Computed values

According to DFT (PBEsol), Ta substituting for Ti (14-fold site) in Ti3VCo4 (space group P4/mmm) (1 in 12) has a lattice constant a of 2.935 Å, a lattice parameter c of 11.65 Å, a mean dopant–neighbour distance over the 14 closest atoms of 2.735 Å and a ΔV_atom/V_atom of 0.655 %.